Computed values

formula  symmetry  theory  permittivity at 633 nm (ε1)  permittivity at 633 nm (ε2)
BaAu₂Al  Pnma, #62  DFT-r2SCAN  -5.5  14
Rh2ZnGe  Fm-3m  DFT-r2SCAN  6.4  17
MgAg2Au  I-4m2  DFT-r2SCAN  -17  3.2
Ce₃TiSb₅  P6₃/mcm, #193  r2SCAN+rVV10  6.2  21
Y2ScHfN4  P2/m  DFT-r2SCAN  1.1  0.43
SrAgGa2Al  I-4m2  DFT-r2SCAN  6.6  18
CrMnFeSb  F4̄3m, #216  DFT-r2SCAN  10  19
Sc3TiN4  Cmmm  DFT-r2SCAN  4.0  0.87
WBe12  I4/mmm  DFT-r2SCAN  -6.2  15
Ca3Pt4Cd8  Fm-3m  DFT-r2SCAN  -9.7  12
SbS  P3̄m1, #164  r2SCAN+rVV10  23  15
Sc3Cu2Ge4  C2/m  DFT-r2SCAN  7.2  22
Ru2CrGa  Fm-3m  DFT-r2SCAN  14  37
Nb₅VRu₆  Immm, #71  DFT-r2SCAN  9.6  39
Sr₂LaZn₆  P6/mmm, #191  DFT-r2SCAN  -11  8.1
ThMgHg  P-62m  DFT-r2SCAN  -16  27